Formula & Symmetry & Functional & Theoretical energy gap [eV] \\
\hline
Hf4 N8 Nb1 Sc2 Zr1 & P4/mmm & r2SCAN & 0.00 \\